Simulation summary

compound & space group & case & method & remark & result \\
\hline
MnCoPtGa & - & slab model of the (110) surface, thickness of about 8 Å, with substitution of the outermost Co by Ni & PBEsol+DMFT & - & largest paramagnetic-state d-shell local moment at long times 3.943 μB; max. instantaneous d moment 4.033 μB \\
Ba2NiH4 & I4/mmm & - & PBEsol+DMFT & - & largest paramagnetic-state d-shell local moment at long times 0.018 μB; max. instantaneous d moment 0.826 μB \\
rhombohedral Pt₃PdS₈ & #166 & 2D form, 2-layer stack & PBEsol+DMFT & - & largest paramagnetic-state d-shell local moment at long times 0.009 μB; max. instantaneous d moment 1.011 μB \\
MnTi3C2As2 & P3m1 & neutral Mn-on-As antisite (next to 6 Ti), 32-atom cell & PBEsol+DMFT & - & largest paramagnetic-state d-shell local moment at long times 3.601 μB; max. instantaneous d moment 3.731 μB \\
tetragonal Nb₂WSi₂ & #127 & - & PBEsol+DMFT & - & largest paramagnetic-state d-shell local moment at long times 0.076 μB; max. instantaneous d moment 1.706 μB; m*/m_band 1.054 \\
orthorhombic CaMnOS & #36 & neutral S-site vacancy (VS), supercell size: 32 atoms & PBEsol+DMFT & not the ground state & largest paramagnetic-state d-shell local moment at long times 4.828 μB; max. instantaneous d moment 4.846 μB \\
hexagonal WRuB₄ & #187 & - & PBEsol+DMFT & - & largest paramagnetic-state d-shell local moment at long times 0.074 μB; max. instantaneous d moment 1.543 μB; m*/m_band 1.058 \\
orthorhombic Mg₇PdC₄ & #71 & near pair & PBEsol+DMFT & - & largest paramagnetic-state d-shell local moment at long times 0.030 μB; max. instantaneous d moment 0.633 μB \\
orthorhombic TaNb₂MoW₁₂ & #69 & - & PBEsol+DMFT & - & largest paramagnetic-state d-shell local moment at long times 0.064 μB; max. instantaneous d moment 1.720 μB; m*/m_band 1.015 \\
TiMnCu4Ga2 & P4/mmm & - & PBEsol+DMFT & - & largest paramagnetic-state d-shell local moment at long times 3.498 μB; max. instantaneous d moment 3.638 μB \\
hexagonal YNi₃Si₂ & #191 & - & PBEsol+DMFT & - & largest paramagnetic-state d-shell local moment at long times 0.084 μB; max. instantaneous d moment 1.001 μB; m*/m_band 1.207 \\
cubic MnCo₃Se₄ & #215 & Cr replacing Mn (CrMn), sublattice concentration 1/4 & PBEsol+DMFT & - & largest paramagnetic-state d-shell local moment at long times 1.046 μB; max. instantaneous d moment 2.287 μB \\
monoclinic Nb₃Mo₂CrC₆ & #12 & - & PBEsol+DMFT & - & largest paramagnetic-state d-shell local moment at long times 0.765 μB; max. instantaneous d moment 2.048 μB; m*/m_band 1.395 \\
tetragonal Pt₃Ni₅ & #123 & - & PBEsol+DMFT & - & largest paramagnetic-state d-shell local moment at long times 0.352 μB; max. instantaneous d moment 1.069 μB; m*/m_band 1.869 \\
tetragonal YNiZnSi₂(100) slab & #119 & 3.9-Å-thick slab & PBEsol+DMFT & - & largest paramagnetic-state d-shell local moment at long times 0.043 μB; max. instantaneous d moment 0.967 μB; m*/m_band 1.091 \\
cubic Mn₃Sn & #225 & - & PBEsol+DMFT & not the ground state & largest paramagnetic-state d-shell local moment at long times 3.674 μB; max. instantaneous d moment 3.801 μB \\